DFT results

With r2SCAN+U shifted to the HSE06 gap, we obtain for MoCa2NaF8 (Cmmm) a refractive index at long wavelengths of 1.47, an electronic permittivity of 2.17, a refractive index at 589 nm of 1.48, a birefringence at long wavelengths of 0.033, a birefringence at 589 nm of 0.034 and a Abbe number of 68.

With r2SCAN+U shifted to the HSE06 gap, we obtain for Mg14ZnCoO16 (P4/mmm) a refractive index at long wavelengths of 1.73, an electronic permittivity of 2.99, a refractive index at 589 nm of 1.75, a birefringence at long wavelengths of 0.010, a birefringence at 589 nm of 0.012 and a Abbe number of 59.

Calculations on AlPdZrLi (F-43m) with r2SCAN shifted to the HSE06 gap yield a refractive index at long wavelengths of 4.36, an electronic permittivity of 19.0, a refractive index at 589 nm of 4.57, an onset of direct absorption at 1 per μm of 1.45 eV, a theoretical onset above band gap of 0.37 eV and an onset of direct absorption at 10 per μm of 1.66 eV.

Calculations on WVNaO6 (Cm) with r2SCAN shifted to the HSE06 gap yield a refractive index at long wavelengths of 2.03, an electronic permittivity of 4.14, a refractive index at 589 nm of 2.09, a birefringence at long wavelengths of 0.223, a birefringence at 589 nm of 0.239 and a Abbe number of 25.

Calculations on NiLi3NaTeO6 (C2) with r2SCAN+U shifted to the HSE06 gap yield a refractive index at long wavelengths of 1.81, an electronic permittivity of 3.29, a refractive index at 589 nm of 1.84, a birefringence at long wavelengths of 0.024, a birefringence at 589 nm of 0.027 and a Abbe number of 41.

With r2SCAN+rVV10 shifted to the HSE06 gap, we obtain for CsVCl14 (C2) a refractive index at long wavelengths of 2.38, an electronic permittivity of 5.65, a refractive index at 589 nm of 1.51, a birefringence at long wavelengths of 1.352, a birefringence at 589 nm of 1.416 and an onset of direct absorption at 1 per μm of 1.00 eV.

With r2SCAN+U shifted to the HSE06 gap, we obtain for Mg3Co3As4O16 (P21/c) a refractive index at long wavelengths of 1.77, an electronic permittivity of 3.14, a refractive index at 589 nm of 1.80, a birefringence at long wavelengths of 0.035, a birefringence at 589 nm of 0.037 and a Abbe number of 41.

Calculations on ZrSc3Li3S8 (R-3m) with r2SCAN shifted to the HSE06 gap yield a refractive index at long wavelengths of 2.53, an electronic permittivity of 6.41, a refractive index at 589 nm of 2.76, a birefringence at long wavelengths of 0.211, a birefringence at 589 nm of 0.309 and an onset of direct absorption at 1 per μm of 2.52 eV.